Task: estimate the HSE result for a complex of a N atom occupying an O lattice site and a N atom occupying an O lattice site in B4 zinc monoxide (remark: shallow levels aren't counted).
Answer: lowest stable charge state -2 e

Task: estimate the HSE result for a complex of a P atom occupying a N lattice site and a Li atom occupying a Ga lattice site in wurtzite gallium mononitride [P6$_3$mc, No. 186] (remark: Li_Ga–P_N can rearrange into a lower defect; shallow levels aren't counted).
Answer: lowest stable charge state -2 e